| Formula | System | Method | Remark | Result |
|---|---|---|---|---|
| thermal ALD of Mo on Mo(321) from Mo(N(CH3)2)4, then O3, then H2 | doses: 10 Pa for 2 s then 100 Pa for 10 s then 100 Pa for 10 s, with 5 s purges | a mean-field microkinetic model on rev-vdW-DF2 (worse than guessing on published processes) | this model missed its lab check; every site acts as a step edge in the model; the model has no sink for the precursor's carbon, so any that stays limits growth; saturation is unsure, as dense layers rebuild the surface; by-products leave only because the model's crowding weakens their binding; self-limited growth | net Mo growth per cycle at 400 °C 1.5 atoms/nm² |
| thermal ALD of MoSi2 on Si-terminated hexagonal MoSi2(10-11) from MoF6, then Si2H6 | doses: 10 Pa for 2 s then 100 Pa for 10 s, with 5 s purges | a mean-field microkinetic model on r²SCAN+rVV10//rev-vdW-DF2 (worse than guessing on published processes) | this model missed its lab check; some by-products' volatility is assumed; saturation is unsure, as dense layers rebuild the surface; self-limited growth; the amount may depend on the film's assumed reach; the outcome rests on a by-product's vapour pressure, which is very unsure | net Mo growth per cycle at 200 °C 5.0 atoms/nm²; net Si growth per cycle at 200 °C 10 atoms/nm² |
| thermal atomic layer deposition of Mo3Si from Mo(C6H6)2 followed by SiH3CH3 on the Si-terminated Mo3Si(110) surface | doses: 10 Pa for 2 s then 100 Pa for 10 s, with 5 s purges | a mean-field microkinetic model on RPBE//rev-vdW-DF2 (worse than guessing on published processes) | this model missed its lab check; the model has no sink for the precursor's carbon, so any that stays limits growth; no growth of Mo3Si, with solid SiC favoured; that may be false, as this functional puts deposition too far uphill | net Mo growth per cycle at 300 °C 0.00 atoms/nm²; net Si growth per cycle at 300 °C 0.00 atoms/nm²; net Mo growth per cycle at 400 °C 0.00 atoms/nm²; net Si growth per cycle at 400 °C 0.00 atoms/nm² |